We ran LAK on CaPdPb (space group P-62m, No. 189) (r2SCAN structure) and found that its ballistic-limit conductance per cross-sectional area, current crossing the (0001) plane is 0.372 ×10¹⁵ S/m², its ballistic-limit conductance per cross-sectional area, current crossing the (10-10) plane is 0.313 ×10¹⁵ S/m², its ballistic-limit conductance per cross-sectional area, current crossing the (11-20) plane is 0.318 ×10¹⁵ S/m² and its ballistic-limit conductance per cross-sectional area, current crossing the (10-11) plane is 0.389 ×10¹⁵ S/m². When As_i in rhombohedral molybdenum disulfide is calculated with r²SCAN+rVV10 with HSE06 band edges (remark: a lower state may be missing; a charge may not be stable), the E(1+/2+) - E_VBM is 0.43 eV and the E_CBM - E(1+/2+) is 1.00 eV. We ran PBEsol at r²SCAN's lattice on the N_Si–H_i center in Si (silicon) (charge 0, C3v symmetry, local vibrational mode: the 2nd highest of 3, 2-fold degenerate) and found that its harmonic vibrational frequency (64-site supercell, single k-point) is 680 cm⁻¹. When the reaction Co(tmeda)Cl2* → CoCl2* + tmeda* on Al/Co-terminated CoAl(110) (tmeda: tetramethylethylenediamine) is calculated with RPBE//rev-vdW-DF2 (remark: this method puts whole depositions too far uphill; may include the slab's own magnetism), the ΔE_rxn (species adsorbed separately) is 0.08 eV. We ran rev-vdW-DF2 on SiI2CH3 adsorbed on Si-terminated ZrSi2(021) (axes c < a < b) (remark: this method missed its lab check) and found that its formation energy (gas-phase reference states: CH4, SiH4, HI, H2) is -2.65 eV. We ran r2SCAN on ZrO2:Al (monoclinic P21/c, Al = 12.5% of cations, compensating V_O = 3.12% of O sites, adjacent cation planes ⊥ polar-phase b filled sequentially with Al) (stress-free, Zr28Al4O62 cell) (remark: not checked against measurements; the monoclinic phase is strongly distorted) and found that its short lattice constant of the pseudocubic cell is 5.130 angstrom, its median of the three pseudocubic lattice parameters is 5.154 angstrom and its longest pseudocubic axis is 5.338 angstrom. When the gas-phase formation of BHCl2 and AlH2Cl from BCl3 and AlH3 via ligand exchange is calculated with PBE0-D3(BJ)//ωB97X-D3(BJ) (remark: not checked against measurements), the ΔHTS (298 K, singlet, step 2 of 2, vs. separated reactants) is -102.9 kJ/mol. When Ni_Ga in beta-gallium oxide (space group C2/m, No. 12) (charge -1, spin 1, on the Ga site with 6 O at a mean 2.00 Å, about Cs symmetry, nucleus: Ga with 6 O at 1.95 to 2.09 Å, 3.06 Å from the atom with the most spin, mean of 2 alike) is calculated with HSE06 (remark: the isotropic part lacks core polarization), the A_iso(⁶⁹Ga) is -6.03 MHz and the b(⁶⁹Ga) (axial hf term, A∥ = a + 2b) is 0.52 MHz. When the aqueous conversion of [In(C6H4O2)(OH)(H2O)3] (octahedral, singlet, ligand bound by 2 phenolic O) to [In(C6H4O2)(OH)(H2O)2] (trigonal bipyramidal, singlet, ligand bound by 2 phenolic O) (balanced by liquid water; ligand, in any protonation state: catecholate) is calculated with LC-ωPBE-D3(BJ)/SMD//B3LYP-D4 with no outer waters (remark: not checked against measurements), the ΔG°(25 °C) is 9.7 kJ/mol. We ran scalar-relativistic r²SCAN on an isolated neutral Cr–Tl atom pair (lowest electronic state found, positive if the Tl end is positive) and found that its electric dipole moment μ(r = 0.7 Å) is -2.30 D, its electric dipole moment μ(r = 0.8 Å) is -2.05 D, its electric dipole moment μ(r = 0.9 Å) is -2.20 D, its electric dipole moment μ(r = 1 Å) is -2.74 D, its electric dipole moment μ(r = 1.1 Å) is 0.93 D and its electric dipole moment μ(r = 1.2 Å) is 0.05 D. When an O atom (bonded to 1 In, 1 Ga and 1 Zn; 2.64 Å from the defect) at an O vacancy holding one H (charge -1; as H on metal; the missing O was bonded to 2 Ga and 1 Zn; nearest metals Zn at 1.7 Å, Ga at 1.8 Å, Ga at 2.6 Å, Zn at 2.9 Å and In at 3.2 Å) in In-Ga-Zn oxide (amorphous, 2:1:2 metal atomic ratio) is calculated with HSE06 on r²SCAN geometries (remark: such values missed their lab check; a learned potential made the glass; it may ionize in a larger cell; metals trap two of the electrons, and in HSE06 such forms are almost never as stable as charge +1; includes a lasting rearrangement of the glass), the ¹⁷O NMR quadrupolar coupling parameter C_Q is 5.11 MHz. When the aqueous reaction SiF3-N(SiH3)2 + F⁻ + NH4⁺ (Si–N cleavage, silicon nitride cluster model) (3 further explicit waters, etchant at 1 mol/L, its parts already together, associative path) is calculated with ωB97M-V/SMD//B3LYP-D4 (remark: this method missed its lab check; ωB97M-V's Si-N barriers are far below those from measured etch rates), the gas-phase electronic contribution to the activation free energy at 25 °C is 23.1 kJ/mol, the continuum solvation component of the Gibbs free energy barrier at 25 °C is 19.7 kJ/mol, the zero-point energy contribution to the Gibbs free energy of activation at 25 °C is -10.0 kJ/mol, the thermal enthalpy term ΔH‡_therm of the Gibbs energy of activation at 25 °C is -4.9 kJ/mol and the entropy correction (-TΔS) to the Gibbs activation energy at 25 °C is 11.6 kJ/mol.